DFT results

compound & symmetry & system & theory & remark & net magnetic moment μ [μB/atom] \\
\hline
hexagonal UPt$_{3}$ & - & - & optB86b-vdW+SOC & - & 0.2 \\
BaCaMn$_{2}$O$_{5}$ & #123 & - & DFT-HSE06 & not the ground state & 0.9 \\
KCo$_{2}$Se$_{2}$ & #139 & - & DFT (LDA) & - & 0.3 \\
MnFe$_{5}$Co$_{2}$ & #35 & - & DFT-HSE06 & - & 2.6 \\
LaCrS$_{3}$(0 0 1) slab & #62 & 13.0 Å thick layer & DFT-r2SCAN & - & 0.6 \\
RhPd$_{4}$Ni$_{4}$(1 0 0) slab & #139 & 7.9 Å thick layer & DFT-PBEsol & - & 0.6 \\
EuZn$_{2}$Sn$_{2}$ & #129 & - & DFT-r2SCAN & - & 1.4 \\
Pt$_{4}$NiCu$_{5}$(1 1 0) slab & #12 & 10.9 Å thick layer & DFT-HSE06 & - & 0.2 \\
Pt$_{4}$Ni$_{4}$Ga(1 0 0) slab & #139 & 7.8 Å thick layer & DFT-PBEsol & doubtful & 0.3 \\
RuNbO$_{4}$(1 1 0) slab & #109 & 9.6 Å thick layer & DFT-HSE06 & - & 0.2 \\
η-trimanganese dinitride(1 1 0) slab & - & 5.9 Å thick layer & DFT-PBEsol & not the ground state & 1.5 \\
Rb$_{2}$VSe$_{5}$ & #5 & - & GAM & not the ground state & 0.1 \\
CuAgSn$_{2}$Zn$_{2}$Mn$_{2}$Se$_{8}$ & #5 & - & DFT-PBEsol & - & 0.5 \\
MnFe$_{2}$(0 0 1) slab & #69 & 17.9 Å thick layer & DFT (LDA) & - & 1.6 \\
CaCoPdGe$_{2}$(1 0 0) slab & #119 & 6.1 Å thick layer & TASK & doubtful & 0.2 \\
TaCrAlC & #187 & - & N12 & - & 0.1 \\